Simulation summary

HSE06 with independent particles, at long wavelengths gives kesterite Ag2ZnGeS4 (I-4) a zero-frequency IPA birefringence from the HSE06 band structure of 0.050 and a static refractive index (HSE06, independent-particle approximation) of 2.39. HSE06 with independent particles, at long wavelengths predicts that Ag2HgSiTe4 (I-42m) has a zero-frequency IPA birefringence from the HSE06 band structure of 0.029 and a static refractive index (HSE06, independent-particle approximation) of 3.00.